Calculations on Sb located at the Σ7 (321)[-111] symmetrical tilt grain boundary in body-centred cubic Mo (one solute atom per 0.93 nm²) with r²SCAN (remark: not checked against measurements) yield a free-surface segregation energy from a substitutional site in bulk Mo (negative if bound) (solute at its most stable site on either fracture surface) of -3.40 eV.